Computed values

We ran r2SCAN meta-GGA on Eu(OCN)<sub>2</sub> in Fdd2 and found that its magnetic moment is 1.00 μB per atom.
We ran HSE06 hybrid DFT on sodium cadmium oxide (NaCdO) in P4/nmm and found that its magnetic moment is 0.00 μB per atom.
When LuTi3(BO3)4 in R32 is calculated with r2SCAN meta-GGA, the enthalpy of formation is -2.95 eV atom⁻¹.
When Ag2SrGeO4 in I222 is calculated with HSE06 hybrid DFT, the enthalpy of formation is -1.42 eV atom⁻¹.
We ran r2SCAN meta-GGA on GaTaO4 in Cmmm and found that its atomic volume is 10.9 Å3/atom.
We ran an optimally tuned hybrid (PBE-based, with a spin-orbit correction) on anti-CdCl2-type Cs<sub>2</sub>O and found that its theoretical E<sub>g</sub>^dir − E<sub>g</sub> (optimally tuned hybrid) is 0.62 eV.
When strontium ruthenium oxide (Sr<sub>2</sub>Ru<sub>3</sub>O<sub>10</sub>) in C2/m is calculated with r2SCAN meta-GGA, the magnetic moment is 0.00 μB per atom.
We ran r2SCAN+U on lead tungsten technetium oxide (Pb<sub>3</sub>W<sub>2</sub>Tc<sub>2</sub>O<sub>13</sub>) in Fmm2 and found that its enthalpy of formation is -1.77 eV atom⁻¹.